According to DFT-HSE06, BeCd3Se4 [R3m] has a calculated direct gap E$_{g}$,dir of 1.779 eV. According to SOGGA, Ge$_{2}$MoSi$_{2}$Ti [Amm2, #38] (-1% uniaxial strain along [001]) has a DOS near E$_{F}$ (about ±0.2 eV) of 0.410 states/eV per atom, a ΔE vs. the undeformed cell of 1.584 meV/atom and a uniaxial stress (tension positive) of -3.418 GPa. At the DFT-HSE06 level, V₂GaC [P6₃/mmc, No. 194] ((0001) biaxial strain, ε = +1.5%) shows a calculated bandgap energy of 0.00 eV. At the DFT-r2SCAN level, Pt$_{7}$Sb [Fm$\bar{3}$m, #225] shows a density of 19.41 g/cm³, a mean nearest-neighbour (NN) spacing of 2.823 angstrom, a lattice constant a of 7.984 angstrom and an average distance from the Sb site to its 12 nearest neighbors of 2.823 angstrom. At the DFT-r2SCAN level, AlLiScZn [F$\bar{4}$3m, #216] shows an atomic volume of 16.0 Å^3/atom. According to DFT-r2SCAN, CaO$_{8}$TeZr$_{2}$ [Cmmm, #65] (-1.5% biaxial strain in the (001) plane) has a minimum optical phonon frequency ω$_{min}$ at the Γ point (imaginary modes negative) of 75.09 cm-1. According to rSCAN, CSiTaV [P$\bar{3}$m1, #164] has a DOS near E$_{F}$ (about ±0.2 eV) of 0.395 states/eV per atom. At the DFT-HSE06 level, GeSi [P6$_{3}$mc, #186] shows a calculated direct gap E$_{g}$,dir of 1.307 eV.